TaWAs2 (Imm2, orthorhombic) by rSCAN (remark: doubtful: it includes the strain energy of another functional's geometry) -> formation energy -0.28 eV/atom
Ba2ScSnO6 (Fm-3m, cubic) by DFT-r2SCAN -> formation energy -2.79 eV/atom
CaCu2As2 (P-3m1, trigonal) by DFT-r2SCAN -> formation energy -0.52 eV/atom
Ag2HgSiS2Se2 (Fmm2, orthorhombic) by PET-MAD-S 1.6+D3(BJ) (machine-learned potential) -> formation energy -0.38 eV/atom
SrErAu2Ga2 (P-3m1, trigonal) by DFT-r2SCAN -> formation energy -0.84 eV/atom
Co2CrTe4 (P-42m, tetragonal) by vdW-DF-cx (remark: not the ground state; doubtful: it includes the strain energy of another functional's geometry) -> formation energy 0.07 eV/atom
Co8Al3C (P422, tetragonal) by DFT-PBEsol -> formation energy 0.15 eV/atom
Sn7Pb (P-43m, cubic) by DFT-r2SCAN -> formation energy 0.03 eV/atom
KGeP (R3m) by SG4 -> formation energy -0.27 eV/atom
Ge5C3 (R3m, rhombohedral) by DFT-HSE06 -> formation energy 0.56 eV/atom
Cs2SrF4 (I4/mmm, tetragonal) by r2SCAN+D4 -> formation energy -3.46 eV/atom
ZnVF6 (R-3m, rhombohedral) by DFT-r2SCAN -> formation energy -2.61 eV/atom
Hf2TiAl (P4/mmm) by SCAN+rVV10 -> formation energy -0.26 eV/atom
AlGa3Se4 (C2, monoclinic) by DFT-r2SCAN -> formation energy -0.59 eV/atom
Ta4GaZnC2 (P-6m2, hexagonal) by PET-OMat-S (machine-learned potential) -> formation energy -0.48 eV/atom
Sc5Ga3N8 (Pmmm, orthorhombic) by DFT-PBEsol -> formation energy -1.29 eV/atom